At the r²SCAN level, Pb4SnTe5 (R-3m) shows a lattice constant a of 4.598 Å, a length of lattice vector c of 56.36 Å, a ρ of 7.654 g/cc, an average nearest-neighbor distance of 3.245 Å and a shortest nearest-neighbor distance of 3.203 Å.